formula  symmetry  system  method  remark  result
Ni36Al24C40 (amorphous)  -  melt-and-quench method  DFT-PBEsol  some light atoms bonded to each other; not fully relaxed; a learned potential made the glass  D(EF) 0.31 states/(eV atom)
HfO2  P21/c, no. 14  brittle cleavage on a (-111) plane containing an interstitial hydrogen layer, baddeleyite structure, axes a < b < c, β = 100°, 4.57 H per nm² or 2 per primitive cell of the plane, neutral cell, cut between atomic planes 0.67 Å apart, with O outermost on both sides, with H on the relaxed surface after cleaving  DFT-r2SCAN  may be a surface state  vacuum-referenced binding energy of the highest occupied state of the H-bearing face 6.45 eV
(101) face of alpha-cristobalite SiO2 carrying 4.9 hydroxyls per square nanometre as single silanols  -  C atom (in C2H7NSSb; bonded to 3 H and N; one of 2 alike) of the adsorbed product of the step O-Sb(NMe2)2* + H2S → O-Sb(NMe2)(SH)* + HNMe2 (earlier: Sb(NMe2)3 binds at O-H and loses NMe2 as HNMe2), 0.61 nm⁻² coverage  r2SCAN ΔSCF on r2SCAN+rVV10 geometries  its lab check passed, but had no case like this; the product may have lower forms; less sure, as electrons probably drifted into a level that the hole pulls down  C 1s BE (vs. E_vac of the adsorbate-free surface, one-point calibration to experiment) 291.43 eV
elementary step *Ti(CH3)Cl3 + *Si → *Ti(CH3)Cl2 + *SiCl on the Si–Ti-terminated (0001) surface of Ti5Si3  -  -  harmonic transition-state theory on optB88-vdW//rev-vdW-DF2  the same calculation in rev-vdW-DF2 missed its lab check on barriers; the program warned about an electronic state; the barrier may be too low, as DFT didn't follow the whole path  log10 of the site-normalized forward rate constant in s⁻¹ at unit coverages, 200 °C 4.4; log10 of the site-normalized forward rate constant in s⁻¹ at unit coverages, 300 °C 5.9; log10 of the site-normalized forward rate constant in s⁻¹ at unit coverages, 400 °C 6.9; base-10 logarithm of the per-site reverse rate constant in s⁻¹ at 300 °C and unit coverages 1.4
Sn_6 on H-terminated Si(100)-(2×1), one H per dimer atom  -  most stable cluster geometry obtained, surface reaction not included  rev-vdW-DF2  the same calculation in r2SCAN+rVV10 missed its lab check; rests on an intact structure that is metastable against reacting with the surface  energy to split into supported clusters of 3 and 3 atoms 3.43 eV
Cl migration along the Σ9 (221)[1-10] symmetrical tilt grain boundary in fcc Ir  -  -  DFT-r2SCAN  this method missed its lab check  total activation energy for diffusion along [1-10] 2.30 eV; total activation energy for diffusion along [11-4] 2.76 eV; activation energy difference relative to bulk diffusion, along the easiest direction -0.89 eV; lowest grain-boundary diffusion activation energy relative to bulk, including the segregation energy -2.55 eV
amorphous In-Ga-Zn-O (In:Ga:Zn = 2:1:3)  -  In atom (bonded to 6 O; 2.75 Å from the defect) at interstitial H (charge -1; as a hydroxyl; nearest metals Zn at 2.5 Å, In at 2.5 Å, Zn at 2.5 Å, Zn at 2.6 Å and In at 2.7 Å)  HSE06 on r2SCAN geometries  such values missed their lab check, which had only other elements; a learned potential made the glass; it may ionize in a larger cell; metals trap two of the electrons, and in HSE06 such forms are almost never as stable as charge +1; the sign means little, as η is near 1  C_Q(¹¹⁵In) 223 MHz
monoclinic ZrO2  -  Sr_Zr-Nb_Zr, global-minimum configuration found for each charge state  DFT-HSE06  not checked against measurements  shift of the defect formation energy on -1.5% hydrostatic volume change, q = -1, Fermi level pinned at the valence band maximum 168 meV; shift of the defect formation energy on +1.5% hydrostatic volume change, q = -1, Fermi level pinned at the valence band maximum -176 meV; E_form(ε_biax = +2%) − E_form(ε_biax = 0), (001) plane, q = -1, EF = EV -356 meV; ΔEf (q = -1, EF = E_VBM) at -1% strain under uniaxial stress along [100] 81 meV; ΔEf (q = -1, EF = E_VBM) at +1% strain under uniaxial stress along [100] -88 meV
CH2CH2I adsorbed on Ru(0001) precovered with 1.9 (MeCp) per nm²  -  1.59 nm² cell  rev-vdW-DF2  an adsorbed state may be short-lived  shortest C-Ru distance (adsorbate C, surface Ru) 2.18 Å; shortest I-Ru distance (adsorbate I, surface Ru) 2.65 Å; largest C-H bond length inside the adsorbate 1.11 Å; d(C–C) in the adsorbate 1.49 Å; length of the C–I bond in the adsorbed state 2.28 Å
SiH3 adsorbed on Mo(321) precovered with 6.3 Br per nm²  -  1.11 nm² cell  RPBE//rev-vdW-DF2  the same calculation in rev-vdW-DF2 missed its lab check on clean surfaces; the layer rearranges into a higher form than its reference, and a lower one may exist  formation energy with SiH4(g) and H2(g) as reference states -0.78 eV; ΔE_ads relative to the clean surface (positive = weaker adsorption) 1.11 eV
Cl_O defect in amorphous InGaZnO4 with a low mass density of 5.53 g cm⁻³  -  site bonds in the undoped host: Ga–O 1.85 Å, Zn–O 1.93 Å, In–O 2.14 Å, EF = E_VBM + Eg, atomic references ½Cl2 and ½O2  DFT-r2SCAN  a learned potential made the glass; not checked against measurements; one site in one model; includes a lasting rearrangement of the glass  formation energy at charge +1 0.45 eV
amorphous In-Ga-Zn-O (In:Ga:Zn = 1:2:1)  -  Ga atom (with a share of the trapped electrons; neighbours O at 1.84, 1.91 and 2.02 Å; nearest metal Ga at 2.43 Å; 2.09 Å from the defect) at an O vacancy holding one H (charge -1; as H on metal; the missing O was bonded to 2 Ga and 1 Zn; nearest metals Ga at 1.4 Å, Ga at 2.1 Å, Zn at 2.6 Å, Ga at 2.9 Å and Ga at 3.1 Å)  LAK ΔSCF on r2SCAN geometries  not checked against measurements; a learned potential made the glass; it may ionize in a larger cell; metals trap two of the electrons, and in HSE06 such forms are almost never as stable as charge +1; without the cell's charged background, about 0.2 eV higher per unit of positive charge  gallium 2p core-level binding energy minus its mean value in the film without defects -0.73 eV
Ru2Al3  I4/mmm, no. 139  Pt_Ru  DFT-r2SCAN  -  net Bader charge of platinum -2.80 e; magnetic moment on the Pt atom 0 μ_B; Ω_rel 1.5 Å^3; minimum Pt-Al distance 2.57 Å; minimum Pt-Ru distance 2.99 Å
the aqueous cleavage of the Si-C bond of SiF3-CH2NH2 (a cluster model of a low-k film, as made or after a plasma) by acid hydrolysis with H3O⁺  -  3 further explicit waters, etchant at 1 mol/L, an alternative to the lowest path found, associative path  ωB97M-V/SMD//B3LYP-D4  this method missed its lab check  maximum Gibbs energy rise from the reactants or any minimum to a later transition state at 25 °C 130.7 kJ mol⁻¹
amorphous SiO2 on an amorphous InGaZnO4 substrate  -  Si atom (bonded to 4 O at 1.57 to 1.77 Å; 2.8 Å from the defect's centre; 4.6 Å into the amorphous SiO2 from the interface) at an O vacancy (charge +2; 3.2 Å into the amorphous SiO2 from the interface) in a stack  PBEsol ΔSCF on HSE06 geometries  atoms' shifts narrowly missed their lab check; one small model of the interface; includes a wider rearrangement of the stack; atoms move off their sites; the frozen core made Si's shifts 12% too large in test molecules  final-state contribution to the Si 2p core-level shift relative to the same atom without the defect -0.08 eV
short-circuited TaN(111)/Hf0.5Zr0.5O2(001)/TaN(111) capacitor with a polar Pca2_1 film and Ta-terminated electrodes  -  8 cation planes thick, ordered alloy, rock-salt TaN strained to fit the film, abrupt single-domain model, polarization counted from cubic fluorite, with 1 O added for each outermost cation at its top interface, polarized away from the top interface  PBEsol on r2SCAN+rVV10 geometries  not checked against measurements; an electrode reconstructed in the reference capacitor  change in the top electron barrier on going from the stoichiometric to the off-stoichiometric interface -0.12 eV